First-principles data

Task: estimate the HSE06 on r2SCAN geometries result for a Ga atom (neighbours O at 1.83, 1.83 and 1.86 Å; nearest metal In at 2.78 Å; 1.79 Å from the defect) with the most spin in its sphere at an O vacancy (charge +1; the missing O was bonded to 1 In, 1 Ga and 2 Zn; nearest metals Ga at 1.8 Å, In at 2.0 Å, Zn at 2.6 Å, Zn at 2.8 Å and Zn at 2.9 Å) in non-crystalline In–Ga–Zn oxide with [In]:[Ga]:[Zn] = 3:1:2 (remark: a learned potential made the glass; the structure isn't a minimum in HSE06; this form is never the stable one in HSE06).
Answer: l = 0 component of the spin population in the atom's PAW augmentation sphere 0.072 electrons, p-projected spin density integrated over the atomic PAW sphere 0.099 electrons and n_d↑ − n_d↓ in the atom's PAW sphere 0.014 electrons

Task: estimate the r2SCAN+rVV10 result for the reaction Hf(MeCp)2Me2 → Hf(MeCp)2Me* + Me* (Hf(MeCp)2Me2 = dimethylbis(methylcyclopentadienyl)hafnium) on bare Pt(111) slab (supercell area of 1.07 nm²) (remark: this method missed its lab check on barriers; its electronic state is in doubt).
Answer: TS energy relative to separated reactants -2.04 eV

Task: estimate the HSE06 on r2SCAN geometries result for a Ga atom (neighbours O at 1.82, 1.82 and 1.88 Å; nearest metal In at 3.01 Å; 1.71 Å from the defect) with the most spin in its sphere at an O vacancy (charge +1; the missing O was bonded to 2 In and 2 Ga; nearest metals Ga at 1.7 Å, In at 2.0 Å, In at 2.4 Å, Ga at 2.5 Å and Ga at 3.4 Å) in amorphous In-Ga mixed oxide with a molar In-to-Ga ratio of 1:2 (remark: a learned potential made the glass; this form is never the stable one in HSE06).
Answer: l = 0 component of the spin population in the atom's PAW augmentation sphere 0.058 electrons, p-projected spin density integrated over the atomic PAW sphere 0.096 electrons and n_d↑ − n_d↓ in the atom's PAW sphere 0.013 electrons

Q: What does rev-vdW-DF2 give for an ordered monolayer of the alcohol C18H38O (R-OH → RO* + H*, R = octadecyl, H* on a surface anion) on bare monoclinic HfO2(-111) (4.58 molecules per nm², 2 per cell) (remark: this kind of calculation missed its lab check; protons moved, so the layer isn't quite the equation's product)?
A: The ML thickness (top atom of uncoated substrate to top atom of film, leaving out H) is 18.4 Å.

Task: estimate the r2SCAN+rVV10//rev-vdW-DF2 result for the reaction Al(CH3)3* → Al(CH3)2* + CH3* on Al-terminated θ-CuAl2(001) precovered with 8.2 Cl per nm² (1.46 nm² cell) (remark: the same calculation in rev-vdW-DF2 missed its lab check on clean surfaces' barriers; the surface itself rearranges; the layer rearranges into a higher form than its reference, and a lower one may exist; any barrier to entering the layer is left out).
Answer: transition-state energy referenced to the vapor-phase reactant 0.09 eV

Q: What does r2SCAN+rVV10 give for an N atom (in C7H13HfN2; bonded to 2 C and Hf; accepting an H bond from N) of the adsorbed product of the step N-Hf(C5H5)(NMe2)2* + NH3 → N-Hf(C5H5)(NH2)(NMe2)* + HNMe2 (earlier: HfCp(NMe2)3 binds at N-H and loses NMe2 as HNMe2) on (0001) face of beta-Si3N4 bearing 6.0 NH2 and 6.0 NH species per square nanometre (at a coverage of 0.67/nm²) (remark: the product may have lower forms)?
A: The interatomic distance between bonded N and C atoms is 1.45 Å, the interatomic distance between bonded N and Hf atoms is 2.06 Å, the acceptor···H separation in the H bond accepted from N–H is 2.24 Å and the vertical position with respect to the top non-H surface atom prior to adsorption is 2.5 Å.

Task: estimate the HSE result for CH at the Se site of a free-standing CdI2-type (1T) PtSe2 monolayer (remark: such values missed their lab check).
Answer: (0/−) CTL above the VBM 0.75 eV, (0/−) CTL below the CBM 1.23 eV and Fermi-level position of the 0/-1 charge-state transition, with the vacuum level as zero -5.39 eV

Task: estimate the r2SCAN ΔSCF result for the Mg_Hf–V_O pair in ZrHfO4 in Pc (polar orthorhombic phase, Hf and Zr in alternate (001) planes, charge 0, on the O site with 2 Hf at 2.04 to 2.13 Å and 1 Zr at 2.17 Å, atom: O with 2 Zr at 2.09 to 2.22 Å, 1 Mg at 2.12 Å and 1 Hf at 2.15 Å, 2.1 Å from the defect) (remark: such values missed their lab check).
Answer: O 1s BE shift referenced to the same crystallographic site in the pristine host -0.44 eV, O 1s XPS chemical shift vs. the mean of all oxygen sites in the defect-free crystal -0.22 eV, initial-state term of ΔE_B(O 1s) (defective minus perfect crystal, same site) -0.51 eV and final-state term of the O 1s CLS (referenced to the equivalent site in the defect-free bulk) 0.07 eV